{"compound": "amorphous oxide with a metal composition of In:Ga:Zn = 2:1:2", "system": "In atom (bonded to 4 O; to 5 O without the defect; 2.49 Å from the defect) at an O vacancy holding two H (charge +2; as one H on metal and a hydroxyl; the missing O was bonded to 3 In and 1 Ga; nearest metals Ga at 1.8 Å, In at 2.3 Å, In at 2.5 Å, In at 2.5 Å and Ga at 3.6 Å)", "method": "r2SCAN meta-GGA", "remark": "such values missed their lab check, which had only other elements; a learned potential made the glass; the sign means little, as η is near 1", "¹¹⁵In quadrupolar coupling constant C_Q [MHz]": -252, "ηQ": 0.94}
{"compound": "Mn_5 cluster adsorbed on W(110)", "system": "lowest form found, unreacted with the surface", "method": "RPBE", "remark": "the same calculation in r2SCAN+rVV10 missed its lab check", "island binding energy per atom with respect to well-separated adatoms (> 0 if bound) [eV]": 0.23, "binding energy of one atom to the rest of the adsorbed cluster, relative to an isolated adatom (positive if bound) [eV]": 0.41, "Eb/n relative to isolated gas-phase atoms (positive = bound) [eV]": 3.28, "splitting energy into 3-atom + 2-atom adsorbed clusters [eV]": 0.49}
{"compound": "gas-phase dissociation pyrazole → C3H3N2 (SMILES C1=C[N]N=C1) + H", "method": "r2SCAN-D4//ωB97X-D3(BJ)", "remark": "not checked against measurements", "dissociation energy at 0 K [eV]": 4.56}
{"compound": "decomposition of C2H4* to CH2CH* + H* over Al/Sc-terminated Al3Sc(111) in the presence of preadsorbed atomic nitrogen (13.8 atoms/nm²)", "system": "1.16 nm² cell", "method": "harmonic transition-state theory on r2SCAN+rVV10//rev-vdW-DF2", "remark": "the same calculation in rev-vdW-DF2 missed its lab check on clean surfaces' barriers; the layer has a lower arrangement that the search missed; the barrier may be too high, as the path starts above the reactants' lowest state; the surface itself rearranges; counts from the reactant's rearranged layer; the top may be too high, as its layer is in a higher form than the reactant's; the layer is metastable", "base-10 logarithm of the reaction probability per incident gas molecule at 300 °C, if not blocked by the layer": -3.7}
{"compound": "pristine Ru(0001)", "system": "(cyclopentadienyl)trimethoxohafnium adsorbed on a full inhibitor layer of acetylacetone (enol) (bound by Hacac → C5H7O2* + ½ H2; 2.5 per nm²), 1.57 nm² cell, gas at 10 Pa", "method": "transition-state theory on r2SCAN+rVV10", "remark": "not checked against measurements; with estimated vibrations", "log10 θ_mol,eq (fractional, non-reactive) at 250 °C": -6.6}
{"compound": "hydroxylated monoclinic HfO2(-111), with 2.3 terminal OH and 2.3 bridging OH per nm²", "system": "Cl atom (bonded to Zr) of intact adsorbed ZrCl4, coverage 0.76 per nm²", "method": "PBEsol ΔSCF on r2SCAN+rVV10 geometries", "remark": "not checked against measurements; at best metastable, as a reacted form is lower; a bond of the surface opens", "Cl 2p3/2 binding energy shift relative to Cl bonded to Zr in gas-phase ZrCl4 [eV]": -2.62}
{"compound": "Hf-site La in the TiN(111)/o-phase Hf0.5Zr0.5O2/TiN(111) capacitor enriched in O by 5.6 atoms/nm²", "system": "7.7 Å from the electrode's outer plane at interface 1, in the orthorhombic Hf0.5Zr0.5O2, at a site bonded to 7 O, 6.3×10¹³ per cm²", "method": "HSE06 hybrid DFT", "remark": "one site in one model; includes a false magnetism of the electrode; far spins add noise; a hybrid's energy for a metal is a doubtful reference; not checked against measurements", "defect formation energy at the Fermi energy of the electrode relative to double-hcp lanthanum and hcp hafnium [eV]": 0.29}
{"compound": "oxygen-deficient Mg-doped rutile TiO2 (1 Ti-site Mg and 1 O vacancy in 8 f.u.)", "system": "lowest arrangement found, stress-free, space group Cm, the ideal rutile cell's axes a ≤ b, single domain at 0 K and fixed strain", "method": "r2SCAN+rVV10 with PBEsol's Born charges and ε∞", "remark": "this method missed its lab check; undoped rutile TiO2 comes out much too soft", "isotropic average of the static dielectric tensor": 78.8, "static εr (E ∥ a)": 69.1, "static relative permittivity along the b axis": 69.1, "static k value in the c direction": 98.2}
{"compound": "a-InZnO (In:Zn = 1:3)", "system": "Zn atom (bonded to 4 O and 1 H; to 5 O without the defect; 1.86 Å from the defect) at interstitial H (charge -1; as H on metal; nearest metals Zn at 1.6 Å, Zn at 1.9 Å, In at 2.9 Å, Zn at 3.0 Å and Zn at 3.0 Å)", "method": "r2SCAN meta-GGA", "remark": "not checked against measurements; a learned potential made the glass; usually not the lowest form at this charge; without the cell's charged background, about 0.2 eV higher per unit of positive charge; with the core hole its sign may differ", "initial-state Zn 1s core-level binding energy shift relative to the Zn average in the defect-free film [eV]": 0.26, "change in the atom's initial-state Zn 1s binding energy on introducing the defect [eV]": 0.31}
{"compound": "Ta", "space_group": "Im-3m, #229", "system": "sulfur displaced off-center from the tantalum lattice site", "method": "DFT (PBEsol)", "remark": "not checked against measurements", "relative formation energy of S (most stable site = 0) [eV]": 0.42}
{"compound": "HCl adsorbed on bare Ni(111)", "system": "coverage 1.20 per nm², reacted: split into Cl (on Ni) and H (on Ni), 1 Cl-H bond opened", "method": "rev-vdW-DF2", "remark": "the same calculation in r2SCAN+rVV10 missed its lab check; other products may be lower", "adsorption energy of the reacted state relative to the gas-phase molecule (negative if exothermic) [eV]": -1.89}
{"compound": "gas-phase dissociative ionization e⁻ + GaHMe2 → GaHMe⁺ + CH3 + 2 e⁻", "method": "r2SCAN-D4//ωB97X-D3(BJ)", "remark": "not checked against measurements", "0 K thermochemical limit for the reaction [eV]": 9.52}
{"compound": "pristine Cu(111)", "system": "reaction RuO4 → RuO3* + O* at a full inhibitor layer of 1,2,4-triazole (bound by triazole → C2H2N3* + ½ H2; 5.4 per nm²), less one molecule per cell,, 1.48 nm² cell", "method": "r2SCAN+rVV10", "remark": "not checked against measurements; an unconfirmed saddle; the inhibitors move aside, over an unknown barrier", "ETS relative to the separated reactants [eV]": -2.73, "activation energy Ea referenced to the adsorbed state [eV]": 0.72, "ΔETS, inhibited minus uninhibited surface, each at its best site [eV]": 0.08}
{"compound": "Al", "space_group": "Fm-3m, #225", "system": "substitutional-interstitial Mo-N pair (Mo on the Al site), 108-site supercell, 3.50 Å apart, sharing 2 host neighbours, N beside 4 Al", "method": "RPBE on rescaled r2SCAN geometries", "remark": "not checked against measurements; takes r2SCAN's k-mesh correction, which is too large for this functional; the interaction reaches far, so further shells and periodic images may matter; may not be converged with the k-mesh", "pair binding energy (positive when binding is favorable) [eV]": -0.062}
{"compound": "pseudomorphic Zr overlayer on single-layer MoS2", "method": "DFT (PBEsol)", "remark": "the same calculation in r2SCAN+rVV10 missed its lab check on wetting", "ΔEf (ML 1) per atom vs. unstrained bulk metal, negative for wetting [eV]": 0.72, "layer-resolved formation energy per atom, ML 2, relative to unstrained bulk metal [eV]": -0.17, "layer-resolved formation energy per atom, ML 3, relative to unstrained bulk metal [eV]": 0.01, "formation energy of the first monolayer per unit area, from the bulk metal and the bare substrate [J/m2]": 1.35, "Eb(1 ML) = (E_slab + N E_atom − EML/slab)/N [eV]": 6.07}
{"compound": "one S atom replacing one Si atom 1.9 Å under the Si-terminated (10-12) face of TaSi2", "method": "BEEF-vdW on rescaled rev-vdW-DF2 geometries", "remark": "the same calculation in rev-vdW-DF2 missed its lab check on pure metals", "formation energy of substitutional S on the Si site relative to H2S(g) − H2(g) and Si(s) [eV]": 0.47, "solute segregation energy (zero at the corresponding site 4.2 Å deep, negative where this site is more stable) [eV]": -0.44}
{"compound": "gaseous Pt(OH)2", "system": "name: dihydroxoplatinum", "method": "ωB97X-D3(BJ)", "remark": "a ground state's spin is unsure", "ZPE correction [eV]": 0.690, "lowest vibrational frequency in the harmonic approximation [cm-1]": 90, "maximum harmonic vibrational wavenumber [cm-1]": 3903}
{"compound": "Hf substituting for one Si atom at a depth of 4.4 Å in Si-terminated tetragonal WSi2(112)", "method": "BEEF-vdW on rescaled rev-vdW-DF2 geometries", "remark": "the same calculation in rev-vdW-DF2 missed its lab check on pure metals", "substitutional formation energy E_form (Hf supplied by solid hafnium, Si removed to solid silicon) [eV]": 1.31}
{"compound": "the aqueous cleavage of the Zr-O bond of Zr(OH)3-OZr(OH)3 (a cluster model of ZrO2) by H3PO4", "system": "3 further explicit waters, etchant at 1 mol/L, an alternative to the lowest path found, a path on which the metal first binds the new group", "method": "PBE0-D3(BJ)/SMD//B3LYP-D4", "remark": "this method missed its lab check; rough, as a constrained structure stands in for a saddle; the metal has fewer neighbors than in many solids, so may react far more easily than its film; the metal may hold too few waters; ωB97M-V's barriers on metals are below measured ones; forms with a further bridge, which can be much lower, were left out", "Gibbs energy of activation at 25 °C taken as the largest increase from the reactants or any preceding minimum [kJ mol⁻¹]": 56.8}
{"compound": "gaseous Ti(NH2)⁺", "system": "triplet, cation of: amidotitanium", "method": "ωB97M-V//ωB97X-D3(BJ)", "remark": "the singlet is spin-contaminated, so the true gap is probably about twice this", "electronic energy difference (singlet minus triplet) [eV]": 0.42}
{"compound": "P substituting for Ru at the Σ3 (112)[1-10] symmetric tilt grain boundary in CsCl-type RuAl", "system": "substituting on the most open Ru site, one solute atom per 0.87 nm²", "method": "r2SCAN meta-GGA", "remark": "not checked against measurements; the host has moments that may be an artifact", "impurity segregation energy with respect to a substitutional lattice site in bulk RuAl (negative if bound) [eV]": -0.40}
{"compound": "IrAl", "space_group": "Pm-3m, #221", "system": "sulfur interstitial migration", "method": "RPBE on rescaled r2SCAN geometries", "remark": "not checked against measurements; the real crystal is probably full of vacancies, unlike this ideal one; the small cell strains the interstitial, raising its energy; the small cell strains the saddle, raising its energy", "classical energy barrier to three-dimensional migration (no ZPE) [eV]": 0.67, "3D diffusion barrier with r2SCAN zero-point correction [eV]": 0.66}
{"compound": "gas-phase dissociative electron attachment e⁻ + Nb(vinyl)F4 → NbF4 + C2H3⁻", "method": "PBE0-D3(BJ)//ωB97X-D3(BJ)", "remark": "not checked against measurements", "0 K thermochemical limit for the reaction [eV]": 2.13}
{"compound": "cobalt–lanthanum neutral-atom pair in isolation", "system": "lowest electronic state found, spin-unrestricted", "method": "scalar-relativistic r2SCAN", "excess of α over β electrons at an interatomic distance of 0.3 Å": 0.00, "excess of α over β electrons at an interatomic distance of 0.35 Å": 0.00, "excess of α over β electrons at an interatomic distance of 0.4 Å": 0.00, "excess of α over β electrons at an interatomic distance of 0.45 Å": 4, "excess of α over β electrons at an interatomic distance of 0.5 Å": 4, "excess of α over β electrons at an interatomic distance of 0.7 Å": 2}